Within DFT (r2SCAN), an O atom (bonded to 4 In at 2.07 to 2.28 Å) in amorphous oxide with a metal composition of In:Ga:Zn = 5:1:6 (pristine, quenched model 2) (remark: such values missed their lab check; a learned potential made the glass; the sign means little, as η is near 1) is found to have a ¹⁷O quadrupole coupling C_Q (eQV_zz/h) of 1.99 MHz and a η (EFG) of 0.93.
the gas-phase dissociative ionization e⁻ + hmds → (CH3)3SiN + SiMe3⁺ + 2 e⁻ (parent molecule: bis(trimethylsilyl)aminyl radical) was studied in ωB97M-V//ωB97X-D3(BJ) (remark: not checked against measurements), where its thermodynamic energy threshold E_thr at 0 K equals 10.50 eV.
V_O near the SiO2/4H-SiC(1-100) interface (3.2 Å into the amorphous SiO2 from interface 2, at a site bonded to 2 Si, Fermi level at the VBM of 4H-SiC, against O2 molecules) was studied in HISS (remark: one site in one model; not converged with the cell's size; not checked against measurements), where its formation energy for a defect charge of +2 equals 5.76 eV.
the gas-phase dissociation PS2⁻ → PS + S⁻ was studied in ωB97M-V//ωB97X-D3(BJ) (remark: not checked against measurements), where its energy of dissociation at 0 K equals 4.13 eV.